(001)-oriented MgScZn3 surface (space group Cmcm), 8.7 Å slab by OFR2 → computed band-gap energy 0.00 eV